MoReO6 (P4/mnc) by r2SCAN+rVV10 (remark: doubtful: the cells may differ in a second way, such as a distortion that only some of them made, so their differences needn't come from the stated change) => relative energy vs. P4212 ordering -2.580 meV per atom
Mo2CeCSi2 (P4/mmm) by DFT (r2SCAN) (remark: doubtful) => density of states within about 0.2 eV of the Fermi energy 0.725 states/eV per atom
LiICl2 (R-3m) by PBEsol+D3(BJ) => wavenumber of the lowest-lying optical phonon at the Brillouin zone centre (negative if imaginary) -160.5 cm^-1
ordered BaZr0.5Ti0.5O3 (P4/mmm), biaxially strained by -4.5% in the (001) plane, cell otherwise fixed by DFT (PBE) => mean distance to the closest neighbouring atom 2.142 Å, minimum first-shell coordination distance d_min of O 1.967 Å, longest O–neighbour distance in the first coordination sphere 2.150 Å